DFT results

[AM05] MoNi4 (space group R-3m): magnetization M = 0.33 Bohr magnetons per atom
[DFT (LDA)] GaNiTi (space group #189): near-Fermi-level density of states (DOS, window half-width ≈ 0.4 eV) = 0.641 states/eV per atom
[DD-RSH-CAM] Sr2CaTe3 (space group P-3m1): calculated band gap = 2.76 eV
[DFT-PBEsol] A15 HgZr3 (remark: without LO-TO splitting): highest optical phonon frequency at Γ = 254 cm^-1
[DFT-PBEsol] InSc2Zn (space group #63): enthalpy of formation = -0.43 eV per atom
[PET-OMAD-S (machine-learned potential)] Ga5PN3Sb (space group R3m): elastic stiffness constant C11 = 159.3 GPa, elastic stiffness constant C12 = 78.38 GPa, elastic stiffness constant C13 = 40.52 GPa, elastic stiffness constant C33 = 137.4 GPa, elastic stiffness constant C44 = -11.21 GPa
[HISS] IrSi2 (space group #225): calculated band gap = 0.00 eV
[DFT-r2SCAN] CaMgZn2Al (space group I-4m2), -0.75% biaxial strain in the (001) plane: lattice constant a = 4.251 Å, lattice parameter c = 11.30 Å, crystallographic density Dx = 3.612 g/cm3, average nearest-neighbor distance = 2.693 Å, shortest Zn nearest-neighbour distance = 2.449 Å, maximum first-shell Zn–neighbour separation r_max = 2.661 Å
[DFT-PBEsol] In4GaAs3Sb2 (space group R3m), +1.5% biaxial strain in the (11-20) plane: V/N = 30.2 Å^3/atom
[DFT-r2SCAN] BiInRb2IBr5 (space group #1): ε(0) = 18.4
[DFT-r2SCAN] Al2Ag2SeS3 (space group #5) (remark: without LO-TO splitting): highest optical phonon frequency at Γ = 438 cm^-1
[DFT-r2SCAN] PtCoB2 (space group #38): near-Fermi-level density of states (DOS, window half-width ≈ 0.2 eV) = 0.415 states/eV per atom, Fermi velocity averaged over the Fermi surface = 4.163 10⁵ m/s